Simulation summary

compound; space group; system; theory; remark; result
FeAl5; I4/mcm; -; HISS; -; DOS near E_F (about ±0.4 eV) 0.402 states/eV per atom
PtPdAgAl; P4mm; neutral Pd-on-Al antisite defect, 32-atom cell; PBEsol; -; DOS near E_F (about ±0.4 eV) 0.290 states/eV per atom
ThSi2-type YSi2; -; Ag dopant on an Y site, 10% Ag; HSE06; -; DOS near E_F (about ±0.4 eV) 0.350 states/eV per atom
Mn5Si3-type Y5Si3; -; La dopant on an Y site (8-fold site), 1 in 20; r²SCAN+SOC; -; DOS near E_F (about ±0.4 eV) 0.570 states/eV per atom
Ti6Ni7Al16; Fm-3m; Sn dopant on an Al site (12-fold site), 1 in 16; r2SCAN; -; DOS near E_F (about ±0.4 eV) 0.387 states/eV per atom
CeFe2P2; I4/mmm; -; HSE06; -; DOS near E_F (about ±0.4 eV) 0.344 states/eV per atom
Ca2Mg3Ir; P6_3/mmc; -; HSE06; -; DOS near E_F (about ±0.4 eV) 0.492 states/eV per atom
Ir3Cu; C2/m; neutral Ir vacancy defect (next to 4 Cu and 8 Ir), 36-atom cell; LDA; -; DOS near E_F (about ±0.4 eV) 0.997 states/eV per atom
La8AgCu2; C2/m; -; r2SCAN; -; DOS near E_F (about ±0.4 eV) 1.009 states/eV per atom
phi-AgIn2; -; Lu dopant on an In site, 1 in 16; HISS; -; DOS near E_F (about ±0.4 eV) 0.325 states/eV per atom
Ta4Nb3VC8; P2/m; neutral interstitial C, 32-atom cell; mBEEF; -; DOS near E_F (about ±0.4 eV) 0.346 states/eV per atom
MoRu5; P-6m2; W dopant on a Mo site, 16.7% W; HSE06; -; DOS near E_F (about ±0.4 eV) 0.716 states/eV per atom
CoPd2Ni5; C2/m; -; HSE06; doubtful: the cells may be in different spin or electronic states, so their differences needn't come from the stated change; "DOS near E_F (about ±0.4 eV) 0.349 states/eV per atom; spin polarization near the Fermi level -42.64 %"
Mg3Ru3Ga2B; P31m; In dopant on a Ga site, 1 in 6; PBEsol; -; DOS near E_F (about ±0.4 eV) 0.562 states/eV per atom
Ti4AlC3; P6_3/mmc; -; r²SCAN+SOC; -; DOS near E_F (about ±0.4 eV) 0.266 states/eV per atom
CaLa4Te5; I4/mmm; neutral La-on-Te antisite defect (next to 4 Ca and 2 La), 50-atom cell; MS-PBEl; -; DOS near E_F (about ±0.4 eV) 0.624 states/eV per atom
Y3Au4Si4; Immm; -; AM05; -; DOS near E_F (about ±0.4 eV) 0.373 states/eV per atom
La3Ga3Al; P-1; neutral La vacancy defect (next to 7 Ga and 4 La), 28-atom cell; r2SCAN; -; DOS near E_F (about ±0.4 eV) 0.663 states/eV per atom
Y3Rh9Sn3Si2; P-62m; Lu dopant on an Y site, 1 in 6; PBEsol; -; DOS near E_F (about ±0.4 eV) 0.291 states/eV per atom
SrIn4Ga3; P4/mmm; -; PBEsol; -; DOS near E_F (about ±0.4 eV) 0.343 states/eV per atom
PdAuAgIn; P42/mmc; -; PBEsol; -; DOS near E_F (about ±0.4 eV) 0.369 states/eV per atom
La2Ir2Ni; C2/m; Ag substituting for Ir, 1 in 12; HSE06; -; DOS near E_F (about ±0.4 eV) 0.459 states/eV per atom
Ba3Sc2ZrO9; P-3m1; Mg dopant on a Sc site, 16.7% Mg; HSE06; -; DOS near E_F (about ±0.4 eV) 0.647 states/eV per atom
YbSb2O4Br; P4/mmm; -; rSCAN; -; DOS near E_F (about ±0.4 eV) 0.267 states/eV per atom